Simulation summary

| compound | symmetry | case | theory | result |
|---|---|---|---|---|
| rhombohedral BeHg3TeS3 | R3m | under uniaxial strain of -0.8% in the [1-100] direction | DFT (LDA) | volume per atom 23 Å^3/atom |
| tetragonal Au2In2BiSb | P-4m2 | biaxially strained by +1% in the (001) plane | SCAN+rVV10 | calculated band gap E_g 0.0 eV |